ordered TiSn0.5Si1.5 (C2221, orthorhombic) by r²SCAN => ΔE_f -0.33 eV per atom
SiS2 (P21/c) by Boltzmann equation in r2SCAN+D4 => fraction of the phonon thermal conductivity carried by interband tunneling at 300 K (r2SCAN BTE) 2.59 %, r2SCAN BTE lattice thermal conductivity at 300 K, averaged over x, y and z 4.52 W m⁻¹ K⁻¹, mean relative phonon linewidth at 300 K (dispersion-corrected r2SCAN) 0.8 %, minimum principal component of κ_ph(300 K) from the BTE at the r²SCAN level 1.04 W m⁻¹ K⁻¹, maximum-to-minimum directional phonon thermal conductivity ratio at 300 K from vdW-corrected r²SCAN 7.69